Computed values

When NbCrN2 [P4/mmm] (+3% uniaxial strain along [100]) is calculated with DFT (LDA), the theoretical band gap is 0.0 eV.

We ran DFT-PBEsol on titanium bismuth scandium oxide (TiBiSc2O6) [R3] (on the lattice of TiBiFe2O6) and found that its theoretical band gap is 0.0 eV.

When ordered Ta$_{0.8}$Nb$_{0.2}$C [R$\bar{3}$m] (under uniaxial strain of -2% in the [0001] direction) is calculated with DFT-PBE, the theoretical band gap is 0.0 eV.

When SnC$_{3}$O$_{8}$ [C2] is calculated with HSE06@PBE, the theoretical band gap is 4.8 eV.

We ran DFT (LDA) on NbMoN$_{2}$ [P6$_{3}$/mmc] (cell parameters taken from WMoN$_{2}$) and found that its theoretical band gap is 0.0 eV.

We ran DFT-PBE on ScBaPI$_{2}$ [P$\bar{6}$m2] (under 6 GPa) and found that its theoretical band gap is 0.6 eV.

When cubic sodium metatantalate [Pm$\bar{3}$m] (under uniaxial strain of +3% in the [001] direction) is calculated with hybrid DFT (HSE06), the theoretical band gap is 3.5 eV. In the lab, NaTaO3 (perovskite) shows a band gap of 4.0 eV (undoped photocatalyst).

When LaLuAl$_{2}$O$_{6}$ [R32] is calculated with RPBE, the theoretical band gap is 5.1 eV.

When PbSi2N4 [I-42d] (on the lattice of GeSi2N4) is calculated with HSE06@PBE, the theoretical band gap is 2.9 eV.

We ran HSE06@PBE on alpha-Ga2O3 [R-3c] and found that its theoretical band gap is 4.0 eV. When Ga2O3 (R-3c) is measured, the band gap is 5.1 eV (α, corundum).

We ran DFT-PBE on Ti$_2$ZnMnO$_6$ [R3, rhombohedral] ([1-100], [11-20] shear strain component = +2.25%) and found that its theoretical band gap is 1.1 eV.

We ran DFT (r2SCAN) on ordered In$_{0.5}$Al$_{0.25}$Ga$_{0.25}$As$_{0.75}$Sb$_{0.25}$ [Pmm2] and found that its theoretical band gap is 0.6 eV.